First-principles data

compound  space group  method  remark  total magnetic moment per atom [μ_B/atom]
tetragonal Cu₃TaS₄ (copper tantalum sulfide)  I4̄2m  DFT-HSE06  -  0.00
PtRhSe2IF  P-1  rev-vdW-DF2  -  0.00
Ga16Al15Si2As31  R3m  r2SCANh  -  0.00
orthorhombic KAlPaN₃  Cmcm  DFT-r2SCAN  -  0.00
orthorhombic CdZn₄Te₄S  Imm2  r2SCAN+rVV10  -  0.00
tetragonal W₇Ge  P4/mmm  DFT-r2SCAN  -  0.00
rhombohedral WNi₃P₁₂  R3̄  DFT-r2SCAN  the magnetic order is undecided  0.02
orthorhombic Ge₅Si  Cmc2₁  DFT-r2SCAN  -  0.00
trigonal BaSr₂Cu₂Cd₂P₄  P3̄  DFT-HSE06  -  0.00
rhombohedral Ba₂La₅As₃S₄  R3m  DFT-r2SCAN  -  0.00
rhombohedral V₁₁O₁₇  R3̄m  DFT-r2SCAN  the magnetic order is undecided  0.55
tetragonal Na₅Fe₄(AsO₄)₅(SeO₄)  I4̄c2  r2SCAN+rVV10  -  0.00